r²SCAN predicts that K2Cd(SeO3)2 (R-3m) has a mean K Bader volume of 19.0 Å^3, a mean Cd Bader volume of 14.4 Å^3, a mean Se Bader volume of 15.2 Å^3 and a mean O Bader volume of 15.7 Å^3. r²SCAN gives CuPuSnS$_{3}$ (P2$_{1}$/m, #11) a mean Cu Bader volume of 13.2 Å^3, a mean Pu Bader volume of 20.1 Å^3, a mean Sn Bader volume of 24.8 Å^3 and a mean S Bader volume of 26.7 Å^3. r2SCAN+rVV10 predicts that CsScBr4 (C2/c) has a mean Cs Bader volume of 39.4 Å^3, a mean Sc Bader volume of 10.5 Å^3 and a mean Br Bader volume of 39.0 Å^3. r2SCAN+rVV10 predicts that Na$_{2}$Hf(OH)$_{6}$ (R$\bar{3}$, #148) has a mean Na Bader volume of 8.1 Å^3, a mean Hf Bader volume of 10.0 Å^3, a mean O Bader volume of 16.9 Å^3 and a mean H Bader volume of 2.3 Å^3. r²SCAN gives Sr$_{2}$CuGe$_{2}$ (C2/m, #12) a mean Sr Bader volume of 20.5 Å^3, a mean Cu Bader volume of 21.5 Å^3 and a mean Ge Bader volume of 32.2 Å^3. r²SCAN gives Sc3ZnO (Cmcm) a mean Sc Bader volume of 13.4 Å^3, a mean Zn Bader volume of 30.0 Å^3 and a mean O Bader volume of 12.7 Å^3. r²SCAN gives Rh$_{2}$PtAl (Cmmm, #65) a mean Rh Bader volume of 16.7 Å^3, a mean Pt Bader volume of 16.7 Å^3 and a mean Al Bader volume of 6.0 Å^3. r²SCAN gives Y2Ir7B3 (P6/mmm) a mean Y Bader volume of 14.1 Å^3, a mean Ir Bader volume of 17.9 Å^3 and a mean B Bader volume of 6.5 Å^3. r²SCAN gives YCo2ZnGe2 (P-3m1) a mean Y Bader volume of 15.7 Å^3, a mean Co Bader volume of 13.5 Å^3, a mean Zn Bader volume of 11.2 Å^3 and a mean Ge Bader volume of 19.6 Å^3. r²SCAN predicts that TiNiB$_{4}$ (P6/mmm, #191) has a mean Ti Bader volume of 8.0 Å^3, a mean Ni Bader volume of 8.8 Å^3 and a mean B Bader volume of 7.7 Å^3. r²SCAN gives YbZr4S8 (R-3m) a mean Yb Bader volume of 15.2 Å^3, a mean Zr Bader volume of 12.8 Å^3 and a mean S Bader volume of 28.6 Å^3. r²SCAN gives Y$_{4}$ZnGa$_{3}$ (P4/mmm, #123) a mean Y Bader volume of 17.3 Å^3, a mean Zn Bader volume of 25.6 Å^3 and a mean Ga Bader volume of 28.7 Å^3. r²SCAN predicts that Y3RuPt2In2Sn (Amm2) has a mean Y Bader volume of 15.2 Å^3, a mean Ru Bader volume of 22.6 Å^3, a mean Pt Bader volume of 28.6 Å^3, a mean In Bader volume of 22.1 Å^3 and a mean Sn Bader volume of 23.3 Å^3. r²SCAN predicts that Ti$_{4}$Nb$_{3}$Al (P4/mmm, #123) has a mean Ti Bader volume of 12.6 Å^3, a mean Nb Bader volume of 22.3 Å^3 and a mean Al Bader volume of 20.6 Å^3. r2SCAN+rVV10 gives C$_{10}$H$_{20}$F$_{2}$N$_{2}$O$_{2}$Si$_{2}$ (P2$_{1}$/c, #14) a mean N Bader volume of 11.0 Å^3, a mean H Bader volume of 7.0 Å^3, a mean Si Bader volume of 3.9 Å^3, a mean C Bader volume of 10.2 Å^3, a mean O Bader volume of 16.3 Å^3 and a mean F Bader volume of 16.2 Å^3. r²SCAN gives HfPd6Al5 (Immm) a mean Hf Bader volume of 12.3 Å^3, a mean Pd Bader volume of 21.6 Å^3 and a mean Al Bader volume of 7.6 Å^3. r2SCAN+rVV10 gives CsCeP$_{2}$S$_{6}$ (P2$_{1}$/c, #14) a mean Cs Bader volume of 37.4 Å^3, a mean Ce Bader volume of 20.3 Å^3, a mean P Bader volume of 10.6 Å^3 and a mean S Bader volume of 29.6 Å^3. r²SCAN gives MoMnRh$_{6}$ (P4/mmm, #123) a mean Mo Bader volume of 12.3 Å^3, a mean Mn Bader volume of 10.0 Å^3 and a mean Rh Bader volume of 14.8 Å^3. r²SCAN gives Zr$_{2}$Pd$_{9}$Ga (P4/mmm, #123) a mean Zr Bader volume of 12.3 Å^3, a mean Pd Bader volume of 16.6 Å^3 and a mean Ga Bader volume of 12.5 Å^3. r²SCAN predicts that VW$_{2}$Ir$_{9}$ (P4/mmm, #123) has a mean V Bader volume of 8.8 Å^3, a mean W Bader volume of 11.9 Å^3 and a mean Ir Bader volume of 15.5 Å^3. r2SCAN+rVV10 gives K$_{2}$Tl$_{2}$SnBr$_{6}$ (C2/m, #12) a mean K Bader volume of 21.7 Å^3, a mean Tl Bader volume of 33.3 Å^3, a mean Sn Bader volume of 23.7 Å^3 and a mean Br Bader volume of 42.1 Å^3. r²SCAN predicts that Ca$_{2}$PaNpO$_{8}$ (P2/m, #10) has a mean Ca Bader volume of 11.1 Å^3, a mean Pa Bader volume of 15.5 Å^3, a mean Np Bader volume of 13.1 Å^3 and a mean O Bader volume of 12.9 Å^3. r2SCAN+rVV10 predicts that C$_{16}$H$_{17}$NO$_{4}$ (P2$_{1}$, #4) has a mean C Bader volume of 9.7 Å^3, a mean H Bader volume of 5.4 Å^3, a mean O Bader volume of 17.7 Å^3 and a mean N Bader volume of 13.0 Å^3. r²SCAN gives Mg2ZrIn4 (I4/mmm) a mean Mg Bader volume of 7.7 Å^3, a mean Zr Bader volume of 19.5 Å^3 and a mean In Bader volume of 33.4 Å^3. r²SCAN predicts that LaIrPdGe$_{2}$ (P4/nmm, #129) has a mean La Bader volume of 20.9 Å^3, a mean Ir Bader volume of 23.0 Å^3, a mean Pd Bader volume of 19.8 Å^3 and a mean Ge Bader volume of 16.1 Å^3. r²SCAN predicts that Co2CrAl (Fm-3m) has a mean Co Bader volume of 15.0 Å^3, a mean Cr Bader volume of 10.2 Å^3 and a mean Al Bader volume of 5.2 Å^3. r²SCAN predicts that La2Pd4AuSn3 (P-4m2) has a mean La Bader volume of 23.3 Å^3, a mean Pd Bader volume of 22.0 Å^3, a mean Au Bader volume of 23.1 Å^3 and a mean Sn Bader volume of 22.1 Å^3. r²SCAN gives Ba$_{2}$MgWN$_{4}$ (Pmmn, #59) a mean Ba Bader volume of 25.0 Å^3, a mean Mg Bader volume of 5.8 Å^3, a mean W Bader volume of 12.6 Å^3 and a mean N Bader volume of 18.7 Å^3. r²SCAN gives Tm$_{4}$Ni$_{2}$InGe$_{4}$ (C2/m, #12) a mean Tm Bader volume of 15.8 Å^3, a mean Ni Bader volume of 15.1 Å^3, a mean In Bader volume of 26.5 Å^3 and a mean Ge Bader volume of 22.1 Å^3. r²SCAN predicts that Sc$_{2}$Fe$_{3}$Co (P6$_{3}$/mmc, #194) has a mean Sc Bader volume of 11.1 Å^3, a mean Fe Bader volume of 16.1 Å^3 and a mean Co Bader volume of 16.7 Å^3. r2SCAN+rVV10 gives Ba$_{3}$CaI$_{8}$ (Cm, #8) a mean Ba Bader volume of 29.3 Å^3, a mean Ca Bader volume of 15.3 Å^3 and a mean I Bader volume of 53.7 Å^3. r²SCAN predicts that YRh$_{6}$P$_{4}$ (P$\bar{6}$, #174) has a mean Y Bader volume of 13.5 Å^3, a mean Rh Bader volume of 15.0 Å^3 and a mean P Bader volume of 13.5 Å^3.